Computed values

compound & case & method & remark & binding energy (positive if bound) relative to 3 separate atoms of interstitial H 6.8 Å into the Si (Fermi level at the VBM of Si0.5Ge0.5) [eV] & binding energy (positive if bound) relative to 3 separate atoms of interstitial H 6.8 Å into the Si (Fermi level at mid-gap of Si0.5Ge0.5) [eV] & binding energy (positive if bound) relative to 3 separate atoms of interstitial H 6.8 Å into the Si (Fermi level at the CBM of Si0.5Ge0.5) [eV] \\
\hline
Si vacancy with added 3 H near the interface of pseudomorphic Si0.5Ge0.5 on Si(001) & 3.4 angstroms inside the silicon from interface 1 & DFT (r2SCAN) & one site in one model; not checked against measurements & 6.79 & 6.34 & 5.48 \\